Computed values

TaSi5C6 (P3m1) by PET-OMAD-S (machine-learned potential) (remark: doubtful: the cell is unstable against strain in DFT) -> elastic constant C44 51.97 GPa, Poisson's ratio (Hill average) 0.289, longitudinal speed of sound in a polycrystal 8.339 km/s, transverse speed of sound in a polycrystal 4.539 km/s, elastic Debye temperature 678.2 K
Cd6S5Se (P31m) by Stillinger-Weber (force field) -> elastic constant C44 37.09 GPa, Poisson's ratio (Hill average) 0.228, longitudinal speed of sound in a polycrystal 4.748 km/s, transverse speed of sound in a polycrystal 2.819 km/s, elastic Debye temperature 316.6 K
YZrPt (P4/nmm) by PET-OMat-S (machine-learned potential) -> elastic constant C44 19.85 GPa, Poisson's ratio (Hill average) 0.372, longitudinal speed of sound in a polycrystal 3.693 km/s, transverse speed of sound in a polycrystal 1.666 km/s, elastic Debye temperature 192.8 K
SnGe4C (I-4m2) by HSE06 (remark: doubtful: the cell is unstable against strain in DFT) -> elastic constant C44 58.99 GPa, Poisson's ratio (Hill average) 0.254, Vickers hardness (empirical estimate) 7.314 GPa, longitudinal speed of sound in a polycrystal 5.082 km/s, transverse speed of sound in a polycrystal 2.919 km/s, elastic Debye temperature 352.7 K
Li2ZnGeTe4 (I-42m) by MACE-MPA-0 (machine-learned potential) -> elastic constant C44 12.93 GPa, Poisson's ratio (Hill average) 0.331, longitudinal speed of sound in a polycrystal 3.003 km/s, transverse speed of sound in a polycrystal 1.508 km/s, elastic Debye temperature 161.4 K
MgLaNS (P4/mmm) by PET-OMat-S+D3(BJ) (machine-learned potential) -> elastic constant C44 41.77 GPa, Poisson's ratio (Hill average) 0.265, longitudinal speed of sound in a polycrystal 6.032 km/s, transverse speed of sound in a polycrystal 3.413 km/s, elastic Debye temperature 426.6 K
W-Ag-Cu compound WAg2Cu (P4/mmm) by PBEsol -> elastic constant C44 84.28 GPa, Drude plasma energy (along c) 4.341 eV, resistivity times mean free path, ρλ (mean over directions) 9.519 10⁻¹⁶ Ω m², resistivity times mean free path, ρλ (in the basal plane) 8.004 10⁻¹⁶ Ω m², resistivity times mean free path, ρλ (along c) 15.31 10⁻¹⁶ Ω m², Poisson's ratio (Hill average) 0.359
Na2YAgBr6 (R3) by PBEsol -> elastic constant C44 3.70 GPa, highest zone-centre vibration of the computed cell 205.0 cm⁻¹, Poisson's ratio (Hill average) 0.304, longitudinal speed of sound in a polycrystal 2.194 km/s, transverse speed of sound in a polycrystal 1.165 km/s, elastic Debye temperature 123.7 K
AsSCl (P63mc) by PET-MAD-S 1.6+D3(BJ) (machine-learned potential) -> elastic constant C44 11.11 GPa, Poisson's ratio (Hill average) 0.253
Pb6CdSe7 (lead cadmium selenide) (I4/mmm) by PET-OMAD-S (machine-learned potential) -> elastic constant C44 8.89 GPa, Poisson's ratio (Hill average) 0.308, longitudinal speed of sound in a polycrystal 3.041 km/s, transverse speed of sound in a polycrystal 1.603 km/s, elastic Debye temperature 176.5 K
NbCu2 (I4/mmm) by SevenNet-0 (machine-learned potential) -> elastic constant C44 71.33 GPa, Poisson's ratio (Hill average) 0.391, longitudinal speed of sound in a polycrystal 4.170 km/s, transverse speed of sound in a polycrystal 1.766 km/s, elastic Debye temperature 246.3 K
Sc2S2Te (P-3m1) by PET-OMat-S (machine-learned potential) -> elastic constant C44 35.85 GPa, Poisson's ratio (Hill average) 0.354, longitudinal speed of sound in a polycrystal 4.832 km/s, transverse speed of sound in a polycrystal 2.294 km/s, elastic Debye temperature 269.9 K
Mg-Rh-Cu compound Mg4RhCu (I422) by PET-OMat-S (machine-learned potential) -> elastic constant C44 29.23 GPa, Poisson's ratio (Hill average) 0.308, longitudinal speed of sound in a polycrystal 4.934 km/s, transverse speed of sound in a polycrystal 2.598 km/s, elastic Debye temperature 328.4 K
CsSbS2 (R-3m) by MACE-MPA-0 (machine-learned potential) -> elastic constant C44 18.49 GPa, Poisson's ratio (Hill average) 0.297, longitudinal speed of sound in a polycrystal 3.815 km/s, transverse speed of sound in a polycrystal 2.049 km/s, elastic Debye temperature 218.2 K
tetragonal LaVO4 by PBEsol -> elastic constant C44 34.35 GPa, Poisson's ratio (Hill average) 0.364, longitudinal speed of sound in a polycrystal 5.878 km/s, transverse speed of sound in a polycrystal 2.720 km/s, elastic Debye temperature 370.5 K
MoRu3Si4 (molybdenum ruthenium silicide) (R3) by SevenNet-l3i5 (machine-learned potential) -> elastic constant C44 52.76 GPa, Poisson's ratio (Hill average) 0.324, longitudinal speed of sound in a polycrystal 5.453 km/s, transverse speed of sound in a polycrystal 2.784 km/s, elastic Debye temperature 388.9 K
Ti-Pd-Ir-Au compound TiPdIrAu (I-4m2) by SevenNet-0 (machine-learned potential) -> elastic constant C44 70.30 GPa, Poisson's ratio (Hill average) 0.403, longitudinal speed of sound in a polycrystal 4.205 km/s, transverse speed of sound in a polycrystal 1.692 km/s, elastic Debye temperature 228.5 K
Hf-Au-In compound HfAuIn (F-43m) by r2SCAN -> elastic constant C44 71.74 GPa, Poisson's ratio (Hill average) 0.296, longitudinal speed of sound in a polycrystal 4.106 km/s, transverse speed of sound in a polycrystal 2.209 km/s, elastic Debye temperature 261.7 K
LaYPS (R3m) by PET-OMAD-S (machine-learned potential) -> elastic constant C44 62.20 GPa, Poisson's ratio (Hill average) 0.311, longitudinal speed of sound in a polycrystal 5.170 km/s, transverse speed of sound in a polycrystal 2.708 km/s, elastic Debye temperature 315.1 K
Au-Cu compound Au4Cu (I4/mmm) by PET-OMat-S (machine-learned potential) -> elastic constant C44 24.13 GPa, Poisson's ratio (Hill average) 0.449, longitudinal speed of sound in a polycrystal 2.999 km/s, transverse speed of sound in a polycrystal 0.911 km/s, elastic Debye temperature 120.8 K
Ir-Ga-Al compound Ir4Ga3Al (P4/mmm) by PET-OMat-S (machine-learned potential) -> elastic constant C44 83.36 GPa, Poisson's ratio (Hill average) 0.374, longitudinal speed of sound in a polycrystal 4.465 km/s, transverse speed of sound in a polycrystal 2.006 km/s, elastic Debye temperature 278.5 K
Cs2AuI (R-3m) by SevenNet-0 (machine-learned potential) -> elastic constant C44 5.22 GPa, Poisson's ratio (Hill average) 0.378, longitudinal speed of sound in a polycrystal 1.545 km/s, transverse speed of sound in a polycrystal 0.683 km/s, elastic Debye temperature 60.14 K
Ru-Ga compound Ru8Ga (I4/mmm) by SevenNet-l3i5 (machine-learned potential) -> elastic constant C44 100.9 GPa, Poisson's ratio (Hill average) 0.392, longitudinal speed of sound in a polycrystal 5.762 km/s, transverse speed of sound in a polycrystal 2.433 km/s, elastic Debye temperature 338.8 K
Pb4SiGe3 (R3m) by MACE-MPA-0 (machine-learned potential) -> elastic constant C44 1.91 GPa, Poisson's ratio (Hill average) 0.435, longitudinal speed of sound in a polycrystal 2.357 km/s, transverse speed of sound in a polycrystal 0.801 km/s, elastic Debye temperature 85.84 K
LaAuPdGe2 (lanthanum gold palladium germanide) (I-4m2) by MACE-MPA-0 (machine-learned potential) -> elastic constant C44 40.21 GPa, Poisson's ratio (Hill average) 0.342, longitudinal speed of sound in a polycrystal 3.735 km/s, transverse speed of sound in a polycrystal 1.831 km/s, elastic Debye temperature 223.7 K
MnPtBr6 (R-3) by HISS -> elastic constant C44 19.50 GPa, highest zone-centre vibration of the computed cell 243.3 cm⁻¹, largest spin moment on one atom 4.704 μB, Poisson's ratio (Hill average) 0.269, longitudinal speed of sound in a polycrystal 3.054 km/s, transverse speed of sound in a polycrystal 1.716 km/s
Ba2LiAuAs2 (barium lithium gold arsenide) (P-6m2) by SevenNet-0 (machine-learned potential) -> elastic constant C44 17.65 GPa, Poisson's ratio (Hill average) 0.302, longitudinal speed of sound in a polycrystal 3.291 km/s, transverse speed of sound in a polycrystal 1.753 km/s, elastic Debye temperature 192.2 K
Y-Cu-Zn compound Y3CuZn2 (P-3m1) by PET-OMAD-S (machine-learned potential) -> elastic constant C44 28.42 GPa, Poisson's ratio (Hill average) 0.295, longitudinal speed of sound in a polycrystal 4.173 km/s, transverse speed of sound in a polycrystal 2.251 km/s, elastic Debye temperature 270.0 K
Hf-Zn-Ga compound HfZnGa2 (P4/mmm) by MACE-MPA-0 (machine-learned potential) -> elastic constant C44 76.98 GPa, Poisson's ratio (Hill average) 0.279, longitudinal speed of sound in a polycrystal 4.758 km/s, transverse speed of sound in a polycrystal 2.635 km/s, elastic Debye temperature 343.0 K
W-Mo-Ru compound W3Mo3Ru2 (P-4m2) by PET-OMat-S (machine-learned potential) -> elastic constant C44 87.22 GPa, Poisson's ratio (Hill average) 0.394, longitudinal speed of sound in a polycrystal 4.969 km/s, transverse speed of sound in a polycrystal 2.082 km/s, elastic Debye temperature 280.9 K
Ta-W-Nb compound TaW5Nb2 (I4/mmm) by PET-OMat-S (machine-learned potential) -> elastic constant C44 73.58 GPa, Poisson's ratio (Hill average) 0.349, longitudinal speed of sound in a polycrystal 4.762 km/s, transverse speed of sound in a polycrystal 2.293 km/s, elastic Debye temperature 299.4 K
Na2TeO4 (I-42m) by SevenNet-0+D3(BJ) (machine-learned potential) -> elastic constant C44 4.64 GPa, Poisson's ratio (Hill average) 0.398, longitudinal speed of sound in a polycrystal 3.081 km/s, transverse speed of sound in a polycrystal 1.267 km/s, elastic Debye temperature 160.0 K